Calculated properties

crystal & system & method & remark & E_ads of the molecule (negative = bound) [eV] \\
\hline
bare TiN(100) & Co(CO)3(NO) adsorbed on a full inhibitor layer of aniline (bound by aniline → C6H6N* + ½ H2; 4.5 per nm²), 1.78 nm² cell & r2SCAN+rVV10 & not checked against measurements & -0.31 \\
bare Ru(0001) slab & tetrakis(dimethylamido)hafnium adsorbed on a full inhibitor layer of octylphosphonic acid (bound by OctPO3H2 → PC8H18O3* + ½ H2; 5.7 per nm²), less one molecule per cell,, 1.57 nm² periodic slab model & rev-vdW-DF2//r2SCAN+rVV10 & not checked against measurements; the reference layer relaxed to a lower form & -0.63 \\
a-HfO2 with 6.7 F/nm² & tricarbonyl(trimethylenemethane)ruthenium adsorbed, 1.19 nm² periodic slab model & rev-vdW-DF2//r2SCAN+rVV10 & not checked against measurements; one patch of a glass that a learned potential made; the slab has a lower form & -0.80 \\
methylated amorphous SiO2 with 2.8 Si-CH3/nm² and 1.4 OH/nm² (model of SiOCH) & Si(NCO)4 adsorbed, 1.45 nm² periodic slab model & rev-vdW-DF2//r2SCAN+rVV10 & not checked against measurements; one patch of a glass that a learned potential made; the slab may have a lower form & -0.71 \\
bare Cu(111) slab & tetrakis(dimethylamido)hafnium adsorbed on a full inhibitor layer of butanoic acid (bound by nPrCOOH → C4H7O2* + ½ H2; 6.1 per nm²), 1.48 nm² periodic slab model & rev-vdW-DF2//r2SCAN+rVV10 & not checked against measurements & -0.51 \\
amorphous InGaZnO4 (6.9 OH per nm²) that has undergone O-H* + MoOCl4 → O-MoOCl3* + HCl & H2 adsorbed, 1.16 nm² periodic slab model & optB88-vdW//r2SCAN+rVV10 & not checked against measurements; one patch of a glass that a learned potential made; the precursor's own reaction is doubtful; the reference surface relaxed to a lower form; the slab has a lower form & -0.13 \\
amorphous Al2O3 surface with an OH density of 7.2 nm⁻² & trimethylindium adsorbed on a full inhibitor layer of (dimethylamino)trimethylsilane (bound by SiMe3(NMe2) + H* → SiC3H9* + C2H7N; 2.7 per nm²), 1.11 nm² periodic slab model & r2SCAN+rVV10 & not checked against measurements; one patch of a glass that a learned potential made; the slab has a lower form & -0.70 \\
β-Si3N4(0001) with 6.0 Si-H and 6.0 NH per nm² & tricarbonyl(2,3-dimethylbutadiene)ruthenium adsorbed, 1.50 nm² cell & HSE06-D3(BJ)//r2SCAN+rVV10 & not checked against measurements & -0.73 \\
a-WO3 with 4.1 OH/nm² (W native oxide model) & MoO2Cl2 adsorbed on a full inhibitor layer of butylphosphonic acid (bound by BuPO3H2 + OH* → PC4H10O3* + H2O; 1.4 per nm²), less one molecule per cell,, 1.46 nm² periodic slab model & rev-vdW-DF2//r2SCAN+rVV10 & not checked against measurements; one patch of a glass that a learned potential made & -0.70 \\
clean NiAl(110) & bis(ethylcyclopentadienyl)ruthenium adsorbed, 0.92 nm² periodic slab model & rev-vdW-DF2//r2SCAN+rVV10 & not checked against measurements; crowded by its periodic images & -0.86 \\
bare W(110) slab & tetraisopropoxohafnium adsorbed on a full inhibitor layer of butanethiol (bound by BuSH → C4H9S* + ½ H2; 6.1 per nm²), 1.48 nm² periodic slab model & optB88-vdW//r2SCAN+rVV10 & not checked against measurements & -1.01 \\
bare Mo(110) slab & H2 adsorbed on a full inhibitor layer of HCOOH (bound by HCOOH → CHO2* + ½ H2; 7.2 per nm²), 1.54 nm² periodic slab model & rev-vdW-DF2//r2SCAN+rVV10 & r2SCAN+rVV10 missed its lab check on layers' densities and losses & -0.11 \\
bare Pt(111) slab & HfCl4 adsorbed on a full inhibitor layer of pyridine (bound by pyridine → C5H4N* + ½ H2; 4.2 per nm²), 1.67 nm² periodic slab model & optB88-vdW//r2SCAN+rVV10 & not checked against measurements & -0.61 \\
native oxide of molybdenum, modeled as amorphous MoO3 with 4.1 OH per nm² & bis(ethylcyclopentadienyl)ruthenium adsorbed on a full inhibitor layer of butylphosphonic acid (bound by BuPO3H2 + OH* → PC4H10O3* + H2O; 3.4 per nm²), less one molecule per cell,, 1.46 nm² periodic slab model & r2SCAN+rVV10 & not checked against measurements; may be too low, as electrons probably enter the slab's coarsely sampled conduction band; one patch of a glass that a learned potential made; the reference layer relaxed to a lower form & -1.07 \\
OH-terminated wz-CoO(0001), 5.7 bridge-bonded OH per nm², a model for cobalt's native oxide & tetrakis(dimethylamido)hafnium adsorbed on a full inhibitor layer of (dimethylamino)trimethylsilane (bound by SiMe3(NMe2) + H* → SiC3H9* + C2H7N; 2.8 per nm²), less one molecule per cell,, 1.40 nm² periodic slab model & r2SCAN+rVV10 & not checked against measurements & -0.78 \\
amorphous Ta2O5 at an OH density of 4.7 nm⁻², with the O-Ru(C5H5)* product of RuCp2 + O-H* → O-Ru(C5H5)* + CpH & H2 adsorbed, 1.27 nm² periodic slab model & r2SCAN+rVV10 & not checked against measurements; a bond of the adsorbed molecule is much longer than in the gas; one patch of a glass that a learned potential made; the reference surface relaxed to a lower form; the slab has a lower form & -0.51 \\